Co2Au10InSn3 in Cm by PBEsol => average distance d_avg from In to the 12 nearest atoms 2.921 Å, average distance d_avg from Sn to the 12 nearest atoms 2.953 Å
Mg6Tl3InGa6 in C2 by PBEsol => average distance d_avg from In to the 12 nearest atoms 3.194 Å, average distance d_avg from Tl to the 12 nearest atoms 3.202 Å
Hf₈InGa₃C₄ in Imm2 by r2SCAN => average distance d_avg from In to the 12 nearest atoms 3.165 Å